compound & space group & system & method & remark & result \\
\hline
NbTa$_{3}$Co$_{7}$Cu & P3m1 & - & PBEsol+DMFT & - & largest lasting magnetic moment of any d shell in the paramagnetic regime 0.346 Bohr magnetons; instantaneous d-shell moment (maximum over sites) 1.754 Bohr magnetons; quasiparticle mass enhancement 1.378 \\
TiIrO$_{4}$ & Cmmm & - & PBEsol+DMFT & - & largest lasting magnetic moment of any d shell in the paramagnetic regime 0.000 Bohr magnetons; instantaneous d-shell moment (maximum over sites) 1.157 Bohr magnetons; quasiparticle mass enhancement 1.004 \\
BaNiS$_{2}$O$_{8}$ & R-3 & - & PBEsol+DMFT & - & largest lasting magnetic moment of any d shell in the paramagnetic regime 1.884 Bohr magnetons; instantaneous d-shell moment (maximum over sites) 1.915 Bohr magnetons \\
MgMn$_{7}$S$_{4}$Se$_{4}$ & P3m1 & lattice fixed to that of MgZn$_{7}$S$_{4}$Se$_{4}$ & PBEsol+DMFT & - & largest lasting magnetic moment of any d shell in the paramagnetic regime 4.744 Bohr magnetons; instantaneous d-shell moment (maximum over sites) 4.770 Bohr magnetons \\
LuCr$_{4}$Cu$_{3}$O$_{12}$ & Im-3 & - & PBEsol+DMFT & - & largest lasting magnetic moment of any d shell in the paramagnetic regime 2.229 Bohr magnetons; instantaneous d-shell moment (maximum over sites) 2.595 Bohr magnetons \\
Co$_{2}$Pd$_{2}$Cu$_{3}$ & Imm2 & - & PBEsol+DMFT & - & largest lasting magnetic moment of any d shell in the paramagnetic regime 1.694 Bohr magnetons; instantaneous d-shell moment (maximum over sites) 1.882 Bohr magnetons \\
RuZn$_{7}$ & Fm-3m & - & PBEsol+DMFT & - & largest lasting magnetic moment of any d shell in the paramagnetic regime 0.133 Bohr magnetons; instantaneous d-shell moment (maximum over sites) 1.335 Bohr magnetons; quasiparticle mass enhancement 1.095 \\
CrTi2HfC2N2 & Cm & Cm order with 29% unlike pairs & PBEsol+DMFT & - & largest lasting magnetic moment of any d shell in the paramagnetic regime 2.161 Bohr magnetons; instantaneous d-shell moment (maximum over sites) 2.678 Bohr magnetons \\
MgNbPt$_{2}$ & P4/mmm & - & PBEsol+DMFT & - & largest lasting magnetic moment of any d shell in the paramagnetic regime 0.107 Bohr magnetons; instantaneous d-shell moment (maximum over sites) 1.731 Bohr magnetons; quasiparticle mass enhancement 1.075 \\
Mn2CoN & P-6m2 & on the lattice of Mn2IrN & PBEsol+DMFT & - & largest lasting magnetic moment of any d shell in the paramagnetic regime 1.381 Bohr magnetons; instantaneous d-shell moment (maximum over sites) 2.472 Bohr magnetons; quasiparticle mass enhancement 2.700 \\
SrRuFeO$_{6}$ & P-31c & (0001) biaxial strain, ε = -1.5% & PBEsol+DMFT & - & largest lasting magnetic moment of any d shell in the paramagnetic regime 2.859 Bohr magnetons; instantaneous d-shell moment (maximum over sites) 3.106 Bohr magnetons \\
Ir$_{12}$Co$_{2}$Ni & I4/m & (001) biaxial strain, ε = +0.8% & PBEsol+DMFT & - & largest lasting magnetic moment of any d shell in the paramagnetic regime 0.548 Bohr magnetons; instantaneous d-shell moment (maximum over sites) 1.582 Bohr magnetons; quasiparticle mass enhancement 1.275 \\
VFeCoGa & P4$_{2}$22 & - & PBEsol+DMFT & - & largest lasting magnetic moment of any d shell in the paramagnetic regime 0.520 Bohr magnetons; instantaneous d-shell moment (maximum over sites) 1.806 Bohr magnetons; quasiparticle mass enhancement 1.806 \\
FeCuSi & P63/mmc & - & PBEsol+DMFT & not the ground state & largest lasting magnetic moment of any d shell in the paramagnetic regime 0.807 Bohr magnetons; instantaneous d-shell moment (maximum over sites) 1.866 Bohr magnetons; quasiparticle mass enhancement 2.129 \\
PtNi4Al5 & P4/m & - & PBEsol+DMFT & - & largest lasting magnetic moment of any d shell in the paramagnetic regime 0.037 Bohr magnetons; instantaneous d-shell moment (maximum over sites) 0.927 Bohr magnetons; quasiparticle mass enhancement 1.127 \\
Co$_{7}$Sn & Fm-3m & [110] axis strained uniaxially by +2.4% & PBEsol+DMFT & - & largest lasting magnetic moment of any d shell in the paramagnetic regime 0.964 Bohr magnetons; instantaneous d-shell moment (maximum over sites) 1.707 Bohr magnetons; quasiparticle mass enhancement 2.163 \\